Simulation summary

We ran SG4 on Cu3Au3Ag2In6Sn2 (Fmm2) (remark: doubtful: it includes the strain energy of another functional's geometry) and found that its formation energy from the elements is -0.08 eV/atom.
When TaNi2Al3 (P4/mmm) is calculated with DFT-LDA (remark: doubtful: it includes the strain energy of another functional's geometry), the formation energy from the elements is -0.56 eV/atom.
We ran r²SCAN on Ag3SiTe4 (I-42m) and found that its formation energy from the elements is -0.09 eV/atom.
When ZrPt8 (I4/mmm) is calculated with N12 (remark: doubtful: it includes the strain energy of another functional's geometry), the formation energy from the elements is -0.50 eV/atom.
When NbPt3Al2 (P4/mmm) is calculated with DFT-LDA (remark: doubtful: it includes the strain energy of another functional's geometry), the formation energy from the elements is -0.87 eV/atom.
When Ca2Ni4AlGa3 (C222) is calculated with GGA-PBEsol, the formation energy from the elements is -0.41 eV/atom.
When BaLaAu2Sn2 (P-3m1) is calculated with r²SCAN, the formation energy from the elements is -0.87 eV/atom.
We ran GGA-PBEsol on Ca2Mn3ReO16 (Cm) (remark: doubtful: it includes the strain energy of another functional's geometry) and found that its formation energy from the elements is -1.74 eV/atom.